Q: What does transition-state theory on rev-vdW-DF2//r²SCAN+rVV10 give for the reaction H2O(g) → OH* + H* (dissociative adsorption) at the two atoms of one dimer (bare Si and bare Si) on otherwise Cl-terminated Si(001)-(2×1) (in-plane supercell area of 2.36 nm²) (remark: r2SCAN+rVV10 missed its lab check on barriers)?
A: The log10(k/s⁻¹) from the adsorbed state at 400 °C is 10.4, the log10(k/s⁻¹) from the adsorbed state at 600 °C is 11.0, the log10(k/s⁻¹) from the adsorbed state at 800 °C is 11.4 and the log10(k/s⁻¹) from the adsorbed state at 1000 °C is 11.6.

Task: estimate the transition-state theory on ωB97M-V//r²SCAN+rVV10 with a CCSD(T) cluster correction result for the reaction AsH3(g) → AsH2* + H* (dissociative adsorption; AsH2 goes to the Si atom and H to the Ge atom) at the two atoms of one dimer (bare Si and bare Ge) on otherwise H-terminated Si(001)-(2×1) (A = 2.36 nm² per surface cell) (remark: r2SCAN+rVV10 missed its lab check on barriers).
Answer: log10(k/s⁻¹) from the adsorbed state at 800 °C 9.5 and log10(k/s⁻¹) from the adsorbed state at 1000 °C 10.0

Q: What does transition-state theory on rev-vdW-DF2//r²SCAN+rVV10 give for the reaction O-H* + MoOCl4 → O-MoOCl3* + HCl (first ligand exchange) on hydroxylated monoclinic HfO2(-111), with 2.3 terminal OH and 2.3 bridging OH per nm² (1.31 nm² cell) (remark: r2SCAN+rVV10 missed its lab check on barriers; a lower path may exist)?
A: The log10(k/s⁻¹) from the adsorbed state at 100 °C is 5.4, the log10(k/s⁻¹) from the adsorbed state at 200 °C is 6.9, the log10(k/s⁻¹) from the adsorbed state at 300 °C is 7.9 and the log10(k/s⁻¹) from the adsorbed state at 400 °C is 8.6.

Task: estimate the transition-state theory on r²SCAN+rVV10 result for the reaction H* + H* → H2(g) (recombinative desorption) at neighbouring atoms of two dimers in one row (Si-H and Si-H) on otherwise clean Si0.75Ge0.25(001)-2×1, strained to the lattice of Si (−1.0%) (2.36 nm² cell) (remark: this method missed its lab check on barriers; one random arrangement of the alloy).
Answer: log₁₀ of the first-order rate constant for barrier crossing at 400 °C, in s⁻¹ -0.9, log₁₀ of the first-order rate constant for barrier crossing at 600 °C, in s⁻¹ 2.3, log₁₀ of the first-order rate constant for barrier crossing at 800 °C, in s⁻¹ 4.4 and log₁₀ of the first-order rate constant for barrier crossing at 1000 °C, in s⁻¹ 5.8

Task: estimate the transition-state theory on HSE06-D3(BJ)//r²SCAN+rVV10 result for the reaction Te (adatom) + As (top layer) → Te (top layer) + As (adatom) (an adatom's exchange into the top layer) on bare InAs(110) (A = 1.57 nm² per surface cell) (remark: not checked against measurements; a lower path may exist).
Answer: log₁₀ of the first-order rate constant for barrier crossing at 400 °C, in s⁻¹ 3.5, log₁₀ of the first-order rate constant for barrier crossing at 550 °C, in s⁻¹ 5.1 and log₁₀ of the first-order rate constant for barrier crossing at 700 °C, in s⁻¹ 6.2

Task: estimate the transition-state theory on ωB97M-V//r²SCAN+rVV10 result for the reaction O-AlMe2* + O3 → O-AlMe(OOOMe)* (oxidant's insertion; following O-H* + AlMe3 → O-AlMe2* + CH4; the grafted Al is bonded to one O and one OH of the surface) on hydroxyl-covered α-Al₂O₃(0001) surface bearing 15.3 bridging OH groups nm⁻² (A = 1.37 nm² per surface cell) (remark: not checked against measurements; a barrierless path may exist; a lower path may exist; a spin crossing wasn't calculated; its electronic state is in doubt; one determinant describes ozone poorly; the surface has already gained unpaired spins).
Answer: log10(k/s⁻¹) from the adsorbed state at 100 °C 6.8, log10(k/s⁻¹) from the adsorbed state at 200 °C 7.9, log10(k/s⁻¹) from the adsorbed state at 300 °C 8.6 and log10(k/s⁻¹) from the adsorbed state at 400 °C 9.1

Task: estimate the transition-state theory on HSE06-D3(BJ)//r²SCAN+rVV10 result for the reaction P (second layer) + Si (top layer) → P (top layer) + Si (second layer) (direct exchange between the top two layers; the two bonded atoms swap places directly, with no adatom or vacancy to help) on bare Si(001)-(2×1) surface, biaxial strain −3.0% (A = 2.22 nm² per surface cell) (remark: not checked against measurements).
Answer: log₁₀ of the first-order rate constant for barrier crossing at 400 °C, in s⁻¹ 2.5, log₁₀ of the first-order rate constant for barrier crossing at 600 °C, in s⁻¹ 5.1, log₁₀ of the first-order rate constant for barrier crossing at 800 °C, in s⁻¹ 6.6 and log₁₀ of the first-order rate constant for barrier crossing at 1000 °C, in s⁻¹ 7.7

Task: estimate the transition-state theory on ωB97M-V//r²SCAN+rVV10 result for the reaction O-AlMe2* + H2O → O-AlMe(OH)* + CH4 (co-reactant's ligand exchange; following O-H* + AlMe3 → O-AlMe2* + CH4; the grafted Al is bonded to one O and one OH of the surface) on hydroxylated α-cristobalite SiO₂(101) with 4.9 single silanols per nm² (A = 1.63 nm² per surface cell) (remark: r2SCAN+rVV10 missed its lab check on barriers).
Answer: log10(k/s⁻¹) from the adsorbed state at 400 °C 5.1

Task: estimate the transition-state theory on rev-vdW-DF2//r²SCAN+rVV10 result for the reaction Cl* + H* → HCl(g) (recombinative desorption) at neighbouring atoms of two dimers in one row (Ge-Cl and Ge-H) on otherwise clean Ge(001)-2×1 with an in-plane strain of +1.5% (A = 2.64 nm² per surface cell) (remark: r2SCAN+rVV10 missed its lab check on barriers; the products lie above the transition state).
Answer: log₁₀ of the first-order rate constant for barrier crossing at 300 °C, in s⁻¹ 2.8, log₁₀ of the first-order rate constant for barrier crossing at 400 °C, in s⁻¹ 4.3 and log₁₀ of the first-order rate constant for barrier crossing at 500 °C, in s⁻¹ 5.4

Task: estimate the transition-state theory on rev-vdW-DF2//r²SCAN+rVV10 result for the etch step *NbOCl2 + *Cl → NbOCl3(g) (the Nb is an adatom, and takes Cl from the terrace) on Nb(110) whose terrace holds 3.3 Cl atoms per nm² (surface area of 1.23 nm² per cell) (remark: not checked against measurements; the products lie above the transition state; the saddle may be that of another motion).
Answer: common logarithm of k in s⁻¹ from the starting state of the path, 25 °C 2.8, common logarithm of k in s⁻¹ from the starting state of the path, 250 °C 7.1 and common logarithm of k in s⁻¹ from the starting state of the path, 600 °C 9.4

Task: estimate the transition-state theory on HSE06-D3(BJ)//r²SCAN+rVV10 result for the ligand transfer F* + Al(CH3)3 → CH3* + AlF(CH3)2, which hands CH3 to a top Sn atom (originally bonded to 6 F) on SnF₄(001) slab (surface area of 1.65 nm² per cell) (remark: r2SCAN+rVV10 missed its lab check on barriers; a higher saddle may lie on the way; a lower path may exist; its electronic state is in doubt).
Answer: log10(k/s⁻¹) from the adsorbed state at 150 °C 8.7, log10(k/s⁻¹) from the adsorbed state at 250 °C 9.4 and log10(k/s⁻¹) from the adsorbed state at 350 °C 9.8

Task: estimate the transition-state theory on HSE06-D3(BJ)//r²SCAN+rVV10 with a CCSD(T) cluster correction result for the etch step (*N)2(*NH)SnF + HF(g) + H2O(g) → (*N)2SnF2···*NH2 + H2O(g) (HF adding across the Sn-N back bond (to *NH), with H2O as the proton's relay; Sn in place of the reacting Si atom) on NH₂/NH-terminated β-Si₃N₄(0001) (6.0 NH₂/nm², 6.0 NH/nm²) (simulation cell of 1.50 nm²) (remark: r2SCAN+rVV10 missed its lab check on barriers; a lower path may exist).
Answer: log10(k/s⁻¹) for barrier crossing from the adsorbed state at 25 °C -7.7, log10(k/s⁻¹) for barrier crossing from the adsorbed state at 250 °C 0.6 and log10(k/s⁻¹) for barrier crossing from the adsorbed state at 600 °C 5.0

Q: What does transition-state theory on r²SCAN+rVV10 give for the reaction CH3* + H* → CH4(g) (recombinative desorption) at a threefold atom at the trench's edge and the dimer atom that it bears (Ga-CH3 and As-H) on β2(2×4) reconstruction of otherwise bare GaAs(001) (A = 2.55 nm² per surface cell) (remark: this method missed its lab check on barriers; a higher saddle may lie on the way; the surface rearranged as it relaxed)?
A: The log₁₀ of the first-order rate constant for barrier crossing at 400 °C, in s⁻¹ is 0.7, the log₁₀ of the first-order rate constant for barrier crossing at 550 °C, in s⁻¹ is 3.0 and the log₁₀ of the first-order rate constant for barrier crossing at 700 °C, in s⁻¹ is 4.6.

Task: estimate the transition-state theory on r²SCAN+rVV10 result for the reaction SiH2Cl2(g) → SiH2Cl* + Cl* (dissociative adsorption) at the two atoms of one dimer (bare Si and bare Si) on Si(001)-(2×1) with H on the surrounding sites and one subsurface As atom right under the reaction site (A = 2.36 nm² per surface cell) (remark: this method missed its lab check on barriers; a barrierless path may exist).
Answer: log10(k/s⁻¹) from the adsorbed state at 800 °C 10.5 and log10(k/s⁻¹) from the adsorbed state at 1000 °C 10.7

Q: What does transition-state theory on RPBE//r²SCAN+rVV10 give for the reaction SiH3* + H* → SiH4(g) (recombinative desorption) at an adatom and the nearest rest atom (N-SiH3 and Ga-H) on GaN(0001)-(2×2) with N_ad atoms on an otherwise H-covered surface (A = 1.05 nm² per surface cell) (remark: r2SCAN+rVV10 missed its lab check on barriers; the products lie above the transition state)?
A: The log₁₀ of the first-order rate constant for barrier crossing at 700 °C, in s⁻¹ is -1.5, the log₁₀ of the first-order rate constant for barrier crossing at 900 °C, in s⁻¹ is 1.0 and the log₁₀ of the first-order rate constant for barrier crossing at 1100 °C, in s⁻¹ is 2.7.

Task: estimate the transition-state theory on rev-vdW-DF2//r²SCAN+rVV10 result for the reaction C5H5* + H* → CpH (ligand's removal by adsorbed hydrogen; following CpH → C5H5* + H*) on clean Ru(0001) (A = 1.01 nm² per surface cell) (remark: not checked against measurements; the products lie above the transition state).
Answer: log₁₀ of the first-order rate constant for barrier crossing at 100 °C, in s⁻¹ 2.0, log₁₀ of the first-order rate constant for barrier crossing at 200 °C, in s⁻¹ 4.4, log₁₀ of the first-order rate constant for barrier crossing at 300 °C, in s⁻¹ 5.9 and log₁₀ of the first-order rate constant for barrier crossing at 400 °C, in s⁻¹ 7.0

Task: estimate the transition-state theory on r²SCAN+rVV10 result for the reaction C2H5* → H* + C2H4(g) (β-hydride elimination; the group's β H atom goes to the Si atom that bore the alkyl) at two bonded surface atoms (Si-C2H5 and C-H) on 4H-SiC(112̄0) with all other sites capped by H (A = 1.07 nm² per surface cell) (remark: not checked against measurements).
Answer: log₁₀ of the first-order rate constant for barrier crossing at 1100 °C, in s⁻¹ -2.7, log₁₀ of the first-order rate constant for barrier crossing at 1350 °C, in s⁻¹ -0.1 and log₁₀ of the first-order rate constant for barrier crossing at 1600 °C, in s⁻¹ 1.8

Task: estimate the transition-state theory on rev-vdW-DF2//r²SCAN+rVV10 result for the reaction Sn (adatom) + In (top layer) → Sn (top layer) + In (adatom) (an adatom's exchange into the top layer) on bare InAs(110) (A = 1.57 nm² per surface cell) (remark: not checked against measurements).
Answer: log₁₀ of the first-order rate constant for barrier crossing at 400 °C, in s⁻¹ 5.8, log₁₀ of the first-order rate constant for barrier crossing at 550 °C, in s⁻¹ 7.0 and log₁₀ of the first-order rate constant for barrier crossing at 700 °C, in s⁻¹ 7.8

Q: What does transition-state theory on rev-vdW-DF2//r²SCAN+rVV10 give for the ligand transfer F* + Al(CH3)3 → CH3* + AlF(CH3)2, which hands CH3 to a top Hf atom (originally bonded to 6 F) on HfF₄(100) slab (surface area of 1.52 nm² per cell) (remark: r2SCAN+rVV10 missed its lab check on barriers; a higher saddle may lie on the way; the products lie above the transition state)?
A: The log10(k/s⁻¹) from the adsorbed state at 150 °C is 11.0, the log10(k/s⁻¹) from the adsorbed state at 250 °C is 11.4 and the log10(k/s⁻¹) from the adsorbed state at 350 °C is 11.6.

Q: What does transition-state theory on ωB97M-V//r²SCAN+rVV10 give for the reaction O-H* + Hf(NEtMe)4 → O-Hf(NEtMe)3* + HNEtMe (first ligand exchange) on hydroxylated hexagonal La₂O₃(0001) (10.0 OH nm⁻²) (A = 1.20 nm² per surface cell) (remark: r2SCAN+rVV10 missed its lab check on barriers; crowded by its periodic images)?
A: The log10(k/s⁻¹) from the adsorbed state at 100 °C is 8.7, the log10(k/s⁻¹) from the adsorbed state at 200 °C is 9.6, the log10(k/s⁻¹) from the adsorbed state at 300 °C is 10.2 and the log10(k/s⁻¹) from the adsorbed state at 400 °C is 10.6.

Q: What does transition-state theory on r²SCAN+rVV10 give for the reaction N2H4 → NH2* + NH2* (dissociative adsorption) on clean Ir(111) (A = 1.02 nm² per surface cell) (remark: this method missed its lab check on barriers)?
A: The log10(k/s⁻¹) from the adsorbed state at 100 °C is 9.3, the log10(k/s⁻¹) from the adsorbed state at 200 °C is 10.1, the log10(k/s⁻¹) from the adsorbed state at 300 °C is 10.6 and the log10(k/s⁻¹) from the adsorbed state at 400 °C is 11.0.

Q: What does transition-state theory on RPBE//r²SCAN+rVV10 give for the reaction Me* → CH2* + H* (ligand's decomposition on a metal; following CH4 → Me* + H) on clean Mo(110) (A = 1.12 nm² per surface cell)?
A: The log₁₀ of the first-order rate constant for barrier crossing at 100 °C, in s⁻¹ is 5.6, the log₁₀ of the first-order rate constant for barrier crossing at 200 °C, in s⁻¹ is 7.2, the log₁₀ of the first-order rate constant for barrier crossing at 300 °C, in s⁻¹ is 8.2 and the log₁₀ of the first-order rate constant for barrier crossing at 400 °C, in s⁻¹ is 9.0.

Task: estimate the transition-state theory on RPBE//r²SCAN+rVV10 result for the reaction SiH3* → SiH2* + H* (further dissociation; following SiH4 → SiH3* + H*; the grafted Si is bonded to three Rh of the surface) on clean Rh(111) (A = 0.99 nm² per surface cell) (remark: not checked against measurements; a higher saddle may lie on the way; a ligand had already left the adsorbed group, unlike in the equation; its electronic state is in doubt; r2SCAN+rVV10's magnetism here may be an artefact; the starting fragment isn't quite the equation's).
Answer: log₁₀ of the first-order rate constant for barrier crossing at 100 °C, in s⁻¹ 7.9, log₁₀ of the first-order rate constant for barrier crossing at 200 °C, in s⁻¹ 9.2, log₁₀ of the first-order rate constant for barrier crossing at 300 °C, in s⁻¹ 10.0 and log₁₀ of the first-order rate constant for barrier crossing at 400 °C, in s⁻¹ 10.6

Task: estimate the transition-state theory on RPBE//r²SCAN+rVV10 result for the reaction CH3* + H* → CH4(g) (recombinative desorption) at two bonded surface atoms (Ga-CH3 and N-H) on otherwise clean GaN(10-10), with one Al atom in the nearest like top site that isn't bonded to the site (A = 1.32 nm² per surface cell) (remark: r2SCAN+rVV10 missed its lab check on barriers).
Answer: log₁₀ of the first-order rate constant for barrier crossing at 700 °C, in s⁻¹ 1.6, log₁₀ of the first-order rate constant for barrier crossing at 900 °C, in s⁻¹ 3.6 and log₁₀ of the first-order rate constant for barrier crossing at 1100 °C, in s⁻¹ 5.0